Calculated properties

rhombohedral YNpMg2Ni8 (R3m)
functional: PBEsol with Hubbard-I f levels
calculated gap in the Hubbard-I limit, where it is zero or a 4f level sets it: 0.0 eV

CeZrSb (I4/mmm)
functional: PBEsol with Hubbard-I f levels
calculated gap in the Hubbard-I limit, where it is zero or a 4f level sets it: 0.0 eV